DFT results

WBeSiC2 [P3m1, #156] | r²SCAN | enthalpy of formation: 0.14 eV/atom
intermetallic Ru4OsGa5Al5 [I4, #79] | r²SCAN | enthalpy of formation: -0.55 eV/atom
mercury sulfide HgS2 [C2/c, #15] | r²SCAN | enthalpy of formation: -0.04 eV/atom
RbNaSnSbBr [R3m] | HSE06+D3 | enthalpy of formation: -0.92 eV/atom
Ruddlesden–Popper Sr3V2O7 | r²SCAN | enthalpy of formation: -3.04 eV/atom
gallium vanadium oxide Ga3VO7 [R3m, #160] | r²SCAN | enthalpy of formation: -2.20 eV/atom
Co3RhSi8 [Pm-3m] | r²SCAN | enthalpy of formation: -0.42 eV/atom
LuBiB15C11N15H26Te3 [P1, #1] | r2SCAN+rVV10 | enthalpy of formation: -0.74 eV/atom